Calculated properties

## the reaction Ir(MeCp)(chd)* → Ir(cyclo[CH2CHCHCHCHCH])(MeCp)* + H* on Ir(111) precovered with 5.6 CO per nm², 1.61 nm² cell, chd: 1,3-cyclohexadiene
harmonic transition-state theory on optB88-vdW//rev-vdW-DF2 results
remark: the same calculation in rev-vdW-DF2 missed its lab check on clean surfaces' barriers; includes a transfer of charge that depends on the cell, and is probably overstated; may be too fast, as any rise to the separated fragments isn't counted
log10(k_1/s⁻¹), forward step, T = 200 °C: 11.6
log10(k_1/s⁻¹), forward step, T = 300 °C: 11.7
log10(k_1/s⁻¹), forward step, T = 400 °C: 11.8

## alpha-aluminum oxide, Ca-H pair (Ca_Al–H_i), lowest-energy structure taken separately for each charge
HSE results
remark: the supercell may bias an open shell's anisotropy; not checked against measurements
lowest eigenvalue of the elastic dipole tensor in charge state +1, with the Fermi level at the VBM (positive for lattice expansion): 17.0 eV
median eigenvalue of P_ij for q = +1 and E_F = E_v (positive = lattice expansion): 23.8 eV
largest principal value of the elastic dipole tensor in charge state +1 with the Fermi level at the VBM (positive for lattice expansion): 28.6 eV

## the aqueous cleavage of the Sc-O bond of ScCl2(H2O)-OSc(OH)2(H2O) (a cluster model of Sc2O3) by acid hydrolysis with H3O⁺, 3 further explicit waters, etchant at 1 mol/L, hydrolysis
PBE0-D3(BJ)/SMD//B3LYP-D4 results
remark: this method missed its lab check; the change with temperature is unreliable; the metal has fewer neighbors than in many solids, so may react far more easily than its film; the metal may hold too few waters; ωB97M-V's barriers on metals are below measured ones; forms with a further bridge, which can be much lower, were left out
decadic logarithm of the Eyring–Polanyi rate per bond in s⁻¹ at 80 °C with etchant at 1 mol dm⁻³: 5.3
decadic logarithm of the Eyring–Polanyi rate per bond in s⁻¹ at 160 °C with etchant at 1 mol dm⁻³: 6.5

## adsorbate-free monoclinic HfO2(-111), band of the rock of CH3 bonded to Si (the highest in wavenumber of 3 such; 3 modes per cell) at the reacting site after the step SiMe3Cl → SiMe3* + Cl*, lateral cell size 1.3 nm²
GGA-PBEsol results
remark: not checked against measurements; the product may have lower forms; rough, from few k-points
per-cell infrared absorption intensity summed over x and y in the surface plane: 380 km/mol